With a collision-limit estimate on CCSD(T)//PBE0-D3(BJ), we obtain for the gas-phase reaction Sc(OAc)3 → Sc(OAc)2 + OAc (remark: not checked against measurements; the program warned about an electronic state) an upper bound on log10(k∞/s⁻¹) at 200 °C of -44.8, an upper bound on log10(k∞/s⁻¹) at 300 °C of -33.5 and an upper bound on log10(k∞/s⁻¹) at 400 °C of -25.6.